Simulation summary

According to SevenNet-l3i5 (machine-learned potential), ZnSiAsSb [R3m, No. 160] (-0.5% biaxial strain in the (0001) plane) has an average volume per atom of 25.0 A^3/atom.